Simulation summary

Task: estimate the HISS result for interstitial H in a non-crystalline In-Ga-Zn mixed oxide (In:Ga:Zn = 1:1:2 by moles of metal) (sample #3 (162 atoms), Fermi level at the CBM, relative to ½H2) (remark: a learned potential made the glass; not checked against measurements).
Answer: formation energy at the most stable site in charge state +1 -0.62 eV

Q: What does HSE06 give for amorphous indium hafnium oxide (In:Hf = 5:1 in atomic ratio) with interstitial hydrogen (sample #1 (155 atoms), Fermi level at the CBM, relative to ½H2) (remark: a learned potential made the glass; not checked against measurements)?
A: The formation energy at the most stable site in charge state +1 is -1.14 eV, the formation energy at the energetically preferred site for net charge -1, taking only the hydride form for the -1 state is 1.01 eV and the formation energy of a hydroxyl with two nearby trapped electrons at the most stable site in charge state -1 is 0.19 eV.

Task: estimate the HSE06 result for interstitial H in a non-crystalline In-W-Zn mixed oxide (In:W:Zn = 3:1:2 by moles of metal) (sample #6 (155 atoms), Fermi level at the CBM, relative to ½H2) (remark: a learned potential made the glass; not checked against measurements).
Answer: formation energy at the most stable site in charge state +1 -0.60 eV and formation energy at the energetically preferred site for net charge -1, taking only the hydride form for the -1 state -0.30 eV

Q: What does r2SCAN give for interstitial H in amorphous In-Ga-Mg oxide (In:Ga:Mg = 1:1:1) (154-atom sample no. 1, Fermi level at the conduction band minimum, against ½H2) (remark: a learned potential made the glass; not checked against measurements; includes a lasting rearrangement of the glass)?
A: The formation energy of a hydroxyl with two nearby trapped electrons at the most stable site in charge state -1 is -0.60 eV.